Simulation summary

Crystal, Space group, Functional, Spin magnetic moment of U [Bohr magnetons]
uranium trisilicide, #221, BLYP, 0.00